First-principles data

| Crystal | Case | Method | Shortest Zn-Cu distance from the solute [Å] | Shortest Zn-Al distance from the solute [Å] | Bader charge of the Zn solute [e] | Voronoi volume of the Zn solute [Å³] |
|---|---|---|---|---|---|---|
| Zn substituting for Cu at the (211) twin boundary in θ-CuAl₂ | energetically preferred site, 0.74 nm² of boundary area per solute atom | r²SCAN | 2.37 | 2.60 | -0.76 | 13.3 |